DFT results

According to r²SCAN+SOC, IrFeCr in P-6m2, hexagonal has a magnetocrystalline anisotropy constant of 1.35 MJ/m³ and a magnetocrystalline anisotropy (MCA) of 0.17 meV per magnetic atom.